crystal & space group & case & method & remark & result \\
\hline
L12 ScPd3 & Pm-3m & r2SCAN structure & r2SCAN+SOC & - & ρ₀λ figure of merit in the constant-mean-free-path approximation 12.1 ×10⁻¹⁶ Ω m² \\
Ca$_{4}$In$_{2}$N & I4$_{1}$/amd, tetragonal & r2SCAN structure & DFT-HSE06 & - & ρ₀λ product along a (constant mean free path approximation) 28.8 ×10⁻¹⁶ Ω m²; ρλ along the c axis at constant λ 132 ×10⁻¹⁶ Ω m²; ρλ product (constant mean free path, from the direction-averaged conductivity) 38.9 ×10⁻¹⁶ Ω m² \\
LiPd$_{2}$Tl & I4/mmm, tetragonal & r2SCAN structure & DFT-r2SCAN & - & ρ₀λ product along a (constant mean free path approximation) 17.5 ×10⁻¹⁶ Ω m²; ρλ along the c axis at constant λ 7.74 ×10⁻¹⁶ Ω m²; ρλ product (constant mean free path, from the direction-averaged conductivity) 12.3 ×10⁻¹⁶ Ω m² \\
CaGaSn & P6$_{3}$/mmc, hexagonal & r2SCAN structure & r2SCAN+SOC & - & ρ₀λ product along a (constant mean free path approximation) 110 ×10⁻¹⁶ Ω m²; ρλ along the c axis at constant λ 83.7 ×10⁻¹⁶ Ω m²; ρλ product (constant mean free path, from the direction-averaged conductivity) 99.4 ×10⁻¹⁶ Ω m² \\
LaPdP & P63/mmc & r2SCAN structure & DFT-PBEsol & - & ρ₀λ product along a (constant mean free path approximation) 44.4 ×10⁻¹⁶ Ω m²; ρλ along the c axis at constant λ 130 ×10⁻¹⁶ Ω m²; ρλ product (constant mean free path, from the direction-averaged conductivity) 56.9 ×10⁻¹⁶ Ω m² \\
SrRu4Sb12 & Im-3 & r2SCAN structure & DFT-r2SCAN & - & ρ₀λ figure of merit in the constant-mean-free-path approximation 53.4 ×10⁻¹⁶ Ω m² \\
LaCuSn & P63/mmc & r2SCAN structure & r2SCAN+SOC & - & ρ₀λ product along a (constant mean free path approximation) 50.9 ×10⁻¹⁶ Ω m²; ρλ along the c axis at constant λ 148 ×10⁻¹⁶ Ω m²; ρλ product (constant mean free path, from the direction-averaged conductivity) 65.2 ×10⁻¹⁶ Ω m² \\
Ca$_{5}$Si$_{3}$ & I4/mcm, tetragonal & r2SCAN structure & LAK & the structure isn't fully relaxed; its Fermi surface is small, so slight doping could change this greatly & ρ₀λ product along a (constant mean free path approximation) 228 ×10⁻¹⁶ Ω m²; ρλ along the c axis at constant λ 259 ×10⁻¹⁶ Ω m²; ρλ product (constant mean free path, from the direction-averaged conductivity) 237 ×10⁻¹⁶ Ω m² \\